LaIr$_{2}$GeSi in No. 107; DFT-HSE06; density of states within about 0.2 eV of the Fermi level 0.259 states/eV per atom
CaPtO$_{3}$ in No. 63, applied [100]–[010] shear of +0.75%; TASK (remark: doubtful); hole mass (harmonic mean over directions) 2.153 m_e
Na$_{2}$HgSnS$_{2}$Te$_{2}$ in No. 42, +0.5% axial strain in the [001] direction; DFT-HSE06; computed band gap 0.70 eV
Na$_{2}$PtS$_{2}$ in No. 71, -0.8% axial strain in the [010] direction; DFT-PBEsol; computed band gap 0.60 eV
BaFeRhO6 in P312, at 4.5 GPa; DFT-PBEsol (remark: doubtful); net magnetic moment 0.12 μB per atom
ScSe$_{3}$ in No. 63, +1.2% axial strain in the [010] direction; DFT (LDA); density of states within about 0.2 eV of the Fermi level 0.194 states/eV per atom
AgHf2N3 in P-3m1; PET-OMAD-S+D3(BJ) (machine-learned potential); volume 12.1 Å³ per atom
Ta$_{5}$Mn$_{4}$Co in No. 123; PET-OMat-S (machine-learned potential); lowest optical phonon at the zone centre (negative if imaginary) 49.77 cm⁻¹
Sb$_{2}$AsO$_{2}$ in No. 12; r²SCAN+D3(BJ); mean distance from the O site to its first shell of neighbours 2.138 Å
Pt$_{2}$NiAl$_{3}$ in No. 122; DFT-PBEsol; reflectance at 589 nm 62.00 %; refractive index at 589 nm 2.633; extinction coefficient at 589 nm 3.810; refractive index at 193 nm 1.055; extinction coefficient at 193 nm 1.821
In4SnTe4 in Pa-3; DFT (LDA); hole mass (harmonic mean over directions) 0.225 m_e; shear modulus (Hill average) 5.28 GPa; Young's modulus (Hill average) 14.77 GPa; elastic constant C11 24.75 GPa; elastic constant C12 24.22 GPa
PbHgS$_{2}$ in No. 123; PET-OMat-S (machine-learned potential); lowest optical phonon at the zone centre (negative if imaginary) -161.8 cm⁻¹
Y2CoAuO6 in R-3; DFT-HSE06 (remark: doubtful); largest spin moment on one atom 0.798 μB
Cd$_{2}$HgZnTe$_{4}$ in No. 8; PET-MAD-S 1.6 (machine-learned potential); bulk modulus 40 GPa
Zn3Hg2S4Te in Imm2, +1.6% biaxial strain in the (001) plane; PET-MAD-S 1.6 (machine-learned potential); volume 23.9 Å³ per atom
Ag$_{2}$Al$_{2}$S$_{3}$Te in No. 5, +1.6% axial strain in the [001] direction; evGW0@r²SCAN; computed smallest direct gap 2.928 eV
Hf$_{2}$VSe$_{4}$Te$_{2}$ in No. 12, under 6 GPa; r²SCAN+D3(BJ); lattice constant a 13.61 Å; lattice constant b 3.597 Å; lattice constant c 8.566 Å; density 8.046 g/cm³; mean distance to the nearest neighbour 2.611 Å; shortest distance from Se to its first shell of neighbours 2.530 Å
MnPd$_{6}$In in No. 123; SevenNet-0 (machine-learned potential); lowest optical phonon at the zone centre (negative if imaginary) 79.19 cm⁻¹
TaHf$_{5}$O$_{12}$ in No. 12; DFT-PBEsol; formation energy -3.44 eV per atom
BiTlSeTe in No. 187; r²SCAN+rVV10; formation energy -0.41 eV per atom
Cu$_{12}$Ga$_{3}$Ge in No. 42, -0.5% (100) biaxial strain; DFT-PBEsol; volume 12.0 Å³ per atom
Au$_{3}$Sn in No. 225; DFT-PBEsol; density 15.74 g/cm³; mean distance to the nearest neighbour 2.897 Å; lattice constant a 6.690 Å; mean distance from the Au site to its 8 nearest neighbours 2.897 Å
UPd2Pb2 in I4/mmm; DFT-r2SCAN; formation energy -0.17 eV per atom
Cr$_{2}$Co$_{3}$Sn$_{2}$ in No. 160; DFT-PBEsol; density of states within about 0.2 eV of the Fermi level 1.054 states/eV per atom; spin polarisation near the Fermi level 91.36 %; largest spin moment on one atom 2.469 μB